First-principles data

formula & space group & system & functional & remark & lattice strain Δd/d$_{0}$ of the (11-20) planes [%] \\
\hline
silver chromium diselenide & R3m & +3% biaxial strain in the (11-20) plane & PBE & - & -2.670 \\
ordered Mg$_{0.5}$Zn$_{0.5}$HfO$_{3}$ & R3 & -0.5% biaxial strain in the (11-20) plane & r2SCAN & - & 0.396 \\
18H-carborundum & - & +2% biaxial strain in the (11-20) plane & PBEsol & - & -0.597 \\
CdS$_{2}$TeZn$_{2}$ & P3m1 & -0.5% biaxial strain in the (11-20) plane & PBEsol & - & 0.521 \\
4H-barium manganese trioxide & - & +1.5% biaxial strain in the (11-20) plane & PBEsol & not the ground state & -0.896 \\
InAlP2 & P3m1 & +2% biaxial strain in the (11-20) plane & PBEsol & - & -1.328 \\
α-nickel sulphide & P6$_{3}$/mmc & +1.2% biaxial strain in the (11-20) plane & PBEsol & - & -1.574 \\
FeMg$_{3}$S$_{8}$ & R-3 & -1.5% biaxial strain in the (11-20) plane & PBEsol & - & 1.116 \\
AsS$_{9}$Sb$_{2}$Tl$_{9}$ & P3m1 & +2% biaxial strain in the (11-20) plane & PBE & - & -1.252 \\
C$_{2}$SiTi & P3m1 & -1% biaxial strain in the (11-20) plane & PBEsol & - & 0.749 \\
rh-diindium trioxide & - & -1% biaxial strain in the (11-20) plane & PBEsol & - & 0.939 \\
HfMn$_{2}$ & P6$_{3}$/mmc & -2% biaxial strain in the (11-20) plane & LDA & - & 2.724 \\
dihafnium sulfide & P6$_{3}$/mmc & +0.5% biaxial strain in the (11-20) plane & PBE & - & -0.435 \\
ferroelectric LiNbO3 & R3c & -1.5% biaxial strain in the (11-20) plane & PBEsol & - & 1.002 \\
CMoV & P3m1 & +0.5% biaxial strain in the (11-20) plane & PBE & - & -0.253 \\
CoSiTi & P-62m & -3.6% biaxial strain in the (11-20) plane & PBE & - & 3.247 \\
BIn$_{2}$Sb$_{3}$ & P-3m1 & -1% biaxial strain in the (11-20) plane & r2SCAN & - & 0.648 \\
ordered Zn$_{0.5}$Cd$_{0.5}$Se$_{0.5}$Te$_{0.5}$ & P3m1 & +2% biaxial strain in the (11-20) plane & PBEsol & - & -1.841 \\
Cl$_{6}$Cs$_{2}$CuSc & P-3m1 & -1% biaxial strain in the (11-20) plane & PBEsol & - & 0.716 \\
CuGaSSe & P3m1 & +0.5% biaxial strain in the (11-20) plane & PBE & - & -0.521 \\
CoTe$_{2}$Zn & P3m1 & +1.5% biaxial strain in the (11-20) plane & PBE & - & -1.381 \\
CuPt-type GaAs$_{0.5}$Sb$_{0.5}$ & - & +1.6% biaxial strain in the (11-20) plane & PBEsol & - & -0.893 \\
layered lithium niobite & - & -0.5% biaxial strain in the (11-20) plane & PBEsol & - & 0.187 \\
titanium(IV) oxide & P3$_{2}$21 & +1.2% biaxial strain in the (11-20) plane & PBEsol & - & -1.560 \\
ordered In$_{0.25}$Ga$_{0.25}$Al$_{0.5}$N & P3m1 & +2% biaxial strain in the (11-20) plane & PBEsol & - & -1.262 \\
BiGeSb$_{3}$Te$_{7}$ & P3m1 & -4.5% biaxial strain in the (11-20) plane & rev-vdW-DF2 & - & 2.905 \\
Ta4CN & P312 & -1.6% biaxial strain in the (11-20) plane & PBEsol & - & 1.357 \\
cadmium metastannate & R32 & +1% biaxial strain in the (11-20) plane & PBE & - & -1.003 \\
CdMg$_{2}$O$_{6}$Zn$_{3}$ & P3m1 & +2.4% biaxial strain in the (11-20) plane & PBEsol & - & -1.802 \\
Al$_{3}$C$_{4}$Ti$_{2}$ & P6$_{3}$/mmc & +0.5% biaxial strain in the (11-20) plane & PBE & - & -0.274 \\
Ga$_{5}$InN$_{6}$ & R3 & -0.8% biaxial strain in the (11-20) plane & PBE & - & 0.523 \\
C$_{6}$Hf$_{3}$Nb$_{2}$Ta & P-3m1 & +2.4% biaxial strain in the (11-20) plane & PBE & - & -1.173 \\